We ran Stillinger-Weber (force field) on ordered Cd0.8Zn0.2Se (space group I-4, No. 82) (biaxially strained by -1.2% in the (001) plane) and found that its energy relative to the unstrained cell is 2.329 meV/atom and its mean in-plane stress, positive in tension is -1.174 GPa.
When MnTaTi2 (space group I4/mmm, No. 139) is calculated with WC (remark: doubtful: it includes the strain energy of another functional's geometry), the formation energy is -0.1 eV/atom.
We ran MS2 on InGaZnO4 (indium gallium zinc oxide) (space group R3m, No. 160) and found that its volume is 12 Å³/atom.
We ran GGA-PBEsol on CaPPd (space group P6_3/mmc, No. 194) (using the SrPdP cell parameters) and found that its bulk modulus is 60 GPa.